DFT results

tetragonal Cr8Rh (No. 139) was studied in r²SCAN, where its maximum magnetic moment on an individual atom equals 2.61 Bohr magnetons, its saturation magnetization equals 0.00 T, its modulus of the electron spin polarization P(EF) equals 0.00 % and its min(E_non-FM) − EFM equals -301 meV per magnetic atom.
Within r²SCAN, orthorhombic YCo2Si (No. 62) is found to have a density of 6.36 g/cm3, an energy relative to the most stable decomposition products of 139 meV atom⁻¹, an energy of cohesion of 4.96 eV/atom and a total DOS at the Fermi energy of 0.56 per eV per atom.
Ho2PdO4 (Cmce) was studied in r2SCAN+rVV10, where its cell volume per atom equals 12.8 Å3/atom.
orthorhombic K2NaInSb2 (No. 64) was studied in r2SCAN+rVV10, Reuss's bound at 300 K, where its r2SCAN Reuss-averaged bulk modulus at 300 K equals 20.7 GPa.